DFT results

When the (010) Al3InP2Sb2 surface (No. 8) (6.3 Å thick) is calculated with GGA-PBEsol, the electron affinity is 4.77 eV. When CdCl4Mg (No. 13) is calculated with PBE0@PBE, the calculated band gap is 6.11 eV. We ran GGA-PBE on vanadium substituting for Zr (site 1 of 2) in HfO8Zr3 (No. 71) (1 of 6 replaced) and found that its unit cell dimension a is 6.454 Å, its b-axis length is 6.841 Å, its lattice constant c is 6.875 Å, its mean dopant–neighbour distance over the 6 closest atoms is 2.006 Å and its per-atom volume change ΔV/V_0 is -2.808 %. We ran PET-MAD-S 1.6+D3(BJ) (machine-learned potential) on a sheet of Sb2Te3 (R-3m) (1 layer) and found that its formation energy is -0.09 eV/atom. When the (100) GeRu2Si surface (No. 4) (9.6 Å thick) is calculated with r2SCAN meta-GGA, the specific surface energy is 1.95 J/m². When 6H-SeZn (No. 186) is calculated with GGA-PBEsol, the unit cell dimension a is 3.981 Å and the lattice constant c is 19.54 Å. We ran PBE+D3 on AlAs6Ga4In (No. 21) and found that its average volume per atom is 24.2 Å³/atom. We ran DFT-LDA on the (11-20) Cd2Te3Zn surface (No. 156) (6.9 Å thick) and found that its ionization potential is 5.51 eV. We ran vdW-DF2 on In substituting for Pb (InPb) (site 3 of 3) in Mg3Pb3S5Se (No. 156) (1 of 12 replaced) and found that its total magnetic moment per cell is 0.995 Bohr magnetons and its maximum atom-resolved spin moment is 0.243 Bohr magnetons. When Ga3N2P (No. 186) is calculated with DFT-LDA, the density of states N(E) averaged over approximately E_F ± 0.4 eV is 0.064 states/eV per atom. When a nanosheet of S2W is calculated with GGA-PBE, the highest phonon frequency at q = 0 for the cell used in the calculation is 428.1 cm-1. When the (0001) surface of InGaO3 (R-3) (19.1 Å film) is calculated with GGA-PBE, the electron affinity is 4.67 eV. We ran GGA-PBE on a thin film exposing the (100) face of Ge2Si2TaW (film thickness ~8 Å, plane indexed on the ordered lattice, C replacing the outermost Ge atoms) and found that its calculated band gap is 0.00 eV. When ScInGa2Al4N8 (I4mm) is calculated with GGA-PBE, the ρ is 5.433 g/cm³, the ⟨d_NN⟩ is 2.022 Å, the unit cell dimension a is 4.306 Å, the lattice constant c is 17.11 Å, the average bond length from Sc to its 6 closest atoms is 2.193 Å and the average bond length from In to its 6 closest atoms is 2.212 Å. When the (11-20) surface of LiBaBi (P-6m2) (7.3 Å film) is calculated with GGA-PBE, the work function φ is 3.16 eV. When BiSSb3SeTe4 (No. 8) is calculated with PBE+D3(BJ), the formation energy is -0.23 eV/atom. We ran GGA-PBE on a neutral Si vacancy in TaTiSi2 (R-3m) (28-atom cell) and found that its density of states N(E) averaged over approximately E_F ± 0.4 eV is 0.481 states/eV per atom. We ran GGA-PBEsol on the (001) orthorhombic ClNaO4 surface (3.6 Å thick) and found that its electron affinity is 1.91 eV. When the (11-20) LiNa2O4Sb surface (No. 187) (5.4 Å thick) is calculated with GGA-PBEsol, the ⟨d_NN⟩ is 1.940 Å, the z_max − z_min of the slab's atomic positions is 4.748 Å and the min. internuclear distance is 1.780 Å. We ran HSE03 on a nanosheet of Pt3S2Se6Sn (remark: doubtful) and found that its ionization potential is 6.25 eV. When a neutral Al monovacancy (VAl) in AlSb (No. 119) ((001) biaxial strain ε = +1.6%, 54-atom cell, Al-rich limit) is calculated with PET-OMat-S (machine-learned potential), the formation energy E_f is 2.41 eV. We ran PW91 on the (11-20) surface of TiS (P-6m2) (6.4 Å film) and found that its density of states N(E) averaged over approximately E_F ± 0.2 eV is 0.876 states/eV per atom. When a sheet of AlCl3 (C2/m) (3 layers) is calculated with r2SCAN+D3(BJ), the ionization potential is 8.16 eV. When CO4Si (No. 20) is calculated with HSE06 hybrid DFT, the calculated band gap is 8.38 eV.